Computed values

Nb2LiKO6 (R32), at 3 gigapascals by GGA-PBE => average volume per atom 12.0 Å³ per atom
AlAsS2Se2 (P-4), ε_[110] = -1%, uniaxial by PET-OMat-S+D3(BJ) (machine-learned potential) => average volume per atom 26.0 Å³ per atom
barium indium tantalate (Ba2InTaO6) (P4/mmm) by GGA-PBEsol => average volume per atom 14.2 Å³ per atom
VAlAs2I2 (Amm2), ε_[100] = +3%, uniaxial by PBE+D3(BJ) => average volume per atom 25.8 Å³ per atom